Within HSE06 hybrid DFT, tin on the indium site (SnIn) in indium monophosphide (net charge +1 e) is found to have a Sn–P interatomic distance (4 closest P neighbours) of 2.54 angstrom and a force constant k of the Sn–P stretch (4 nearest P atoms) of 6.2 eV/Å².